crystal, case, functional, remark, result
the reaction Rh(acac)(cod)* → Rh(cod)* + acac* on Rh(111) precovered with 23.5 B per nm², "1.57 nm² cell, acac: acetylacetonate, cod: 1,5-cyclooctadiene", RPBE//rev-vdW-DF2, "the surface itself rearranges; an adsorbed state may be short-lived; the layer has a lower arrangement that the search missed; the barrier may be far too high, as the path may not begin at the reactant's lowest pose; the saddle has no imaginary mode on a rigid slab; the search may have missed a lower arrangement of the layer; DFT didn't follow the whole path; the saddle is mainly another motion than the bond's breaking", activation barrier from the adsorbed reactant 0.41 eV
the reaction cyclo[C(CH2O)CHCHCHCH]* → cyclo[C(CHO)CHCHCHCH]* + H* on Ir(100), -, rev-vdW-DF2, this method missed its lab check, activation barrier from the adsorbed reactant 0.70 eV
the reaction Ru(Me-amd)2(CO)2* → Ru(Me-amd)(CO)2* + Me-amd* on Ru(0001) precovered with 4.4 C2H5 per nm², "1.59 nm² cell, Me-amd: N,N'-dimethylacetamidinate", r2SCAN+rVV10//rev-vdW-DF2, "the same calculation in rev-vdW-DF2 missed its lab check on clean surfaces' barriers; the layer rearranges into a higher form than its reference, and a lower one may exist; the search may have missed a lower arrangement of the layer; DFT didn't follow the whole path", activation barrier from the adsorbed reactant 0.45 eV; energy of the transition state relative to the gas-phase reactant -2.10 eV
reaction MoH2(EtCp)2* → MoH2(EtCp)* + (EtCp)* on Mo(110) precovered with 9.1 O per nm², lateral cell area: 1.75 nm², RPBE//rev-vdW-DF2, "an adsorbate's ring lies on the surface, and has nearly left its metal", activation barrier from the adsorbed reactant 0.16 eV